Simulation summary

Compound & Symmetry & Theory & Reflectance (450 nm) [%] & Reflectance (550 nm) [%] & Reflectance (633 nm) [%] & Reflectance (650 nm) [%] \\
\hline
AlScSi$_2$ & I$\bar{4}$m2 & r2SCAN & 66 & 61 & 64 & 64 \\
Al2 Au10 Bi1 & Fmmm & r2SCAN & 62 & 71 & 72 & 73 \\
TiAl$_3$N$_4$ & Pm$\bar{3}$m & r2SCAN & 12 & 4 & 2 & 9 \\
PtNi$_3$N & Pm$\bar{3}$m & r2SCAN & 42 & 49 & 56 & 57 \\
NbPo$_2$ & R3m & r2SCAN+rVV10 & 45 & 39 & 37 & 37 \\
Pd$_2$SrAsH & Cmcm & r2SCAN & 33 & 31 & 34 & 34 \\
Rh$_2$PtTe$_2$ & Ibam & r2SCAN & 53 & 53 & 55 & 56 \\
Tm$_5$Si$_3$C & P6$_3$/mcm & r2SCAN & 45 & 44 & 42 & 41 \\
YAgAl & Pnma & r2SCAN & 44 & 49 & 54 & 55 \\
Ni$_4$YbP$_2$ & P4$_2$/mnm & r2SCAN & 45 & 51 & 54 & 55 \\
InAu$_5$Pd$_6$ & Immm & r2SCAN & 54 & 60 & 63 & 63 \\
PtRhW$_2$ & Cmmm & r2SCAN & 61 & 61 & 61 & 62 \\
CrNbB$_4$ & P6/mmm & r2SCAN & 50 & 52 & 62 & 63 \\
GaFeY$_2$ & P4/mmm & r2SCAN & 50 & 50 & 49 & 47 \\
Pt$_2$IrSc$_5$ & Pbam & r2SCAN & 40 & 48 & 52 & 53 \\
Ir$_3$RhY$_2$ & R$\bar{3}$m & r2SCAN & 64 & 64 & 68 & 68 \\
Al$_4$Au$_4$La$_3$ & Immm & r2SCAN & 48 & 47 & 51 & 52 \\
Al$_2$ZnLa & Pnma & r2SCAN & 56 & 55 & 52 & 52 \\
C14 Laves phase Fe$_2$Nb & - & r2SCAN & 57 & 61 & 61 & 61 \\
YVB4 & P6/mmm & r2SCAN & 50 & 53 & 56 & 56 \\
SnMg$_2$ScC & P4/mmm & r2SCAN & 41 & 40 & 48 & 51 \\
Zn$_2$CuLa & Cmcm & r2SCAN & 60 & 65 & 62 & 61 \\
AuIr$_2$Mg$_3$La$_3$ & P$\bar{6}$2m & r2SCAN & 54 & 55 & 58 & 59 \\
SnRuCoTi & F$\bar{4}$3m & r2SCAN & 57 & 53 & 44 & 43 \\